Computed values

Crystal	Space group	Case	Functional	Result
InNi2Mg	-	(10-10) thin film, slab thickness of about 11 Å, indexed in the ordered cell, In atoms nearest the surface replaced with Al	DFT-PBEsol	mean distance to the nearest neighbour 2.442 Å; height between the outermost atoms 9.430 Å; distance from a replaced site to the nearest atom of the rest of the film 2.392 Å
WNbB (001) surface	Cmcm	film thickness 7.9 Å	DFT-r2SCAN	mean distance to the nearest neighbour 2.215 Å; distance between the film's outermost nuclei 6.251 Å; shortest distance between two atoms 1.769 Å